Simulation summary

Formula & Space group & Method & Minimum first-shell distance around Po [Å] & Largest Po–ligand distance in the first coordination shell [Å] \\
\hline
PoTeSe$_4$ & P2/m, no. 10 & r2SCAN+D3(BJ) & 2.874 & 2.884 \\